## gaseous Ru(NH2)(hfac)(CO)2⁺, doublet, cation of: amidodicarbonyl(hexafluoroacetylacetonato)ruthenium
ωB97X-D3(BJ) results
spin population of the amido fragment from Hirshfeld analysis: 0.64
Hirshfeld spin population on the hfac ligand: 0.06
lowest net spin Nα − Nβ on one CO ligand (Hirshfeld partitioning): -0.01
maximum net Hirshfeld spin population (α − β) on one metal-bound CO: 0.01